{"compound": "the reaction SiI2OCH(CH3)2* → SiIOCH(CH3)2* + I* on Si/Ti-terminated C54-TiSi2(131) (axes a < b < c)", "method": "r2SCAN+rVV10//rev-vdW-DF2", "remark": "the same calculation in rev-vdW-DF2 missed its lab check", "activation barrier from the adsorbed reactant [eV]": 0.02}
{"compound": "the reaction Ir(C2H4)2(acac)* → Ir(C2H4)(acac)* + C2H4* on Ir(211) precovered with 7.7 NH per nm²", "system": "1.82 nm² cell, acac: acetylacetonate", "method": "rev-vdW-DF2", "remark": "this method missed its lab check on clean surfaces' barriers; the barrier may be far too high, as the path may not begin at the reactant's lowest pose", "activation barrier from the adsorbed reactant [eV]": 0.70}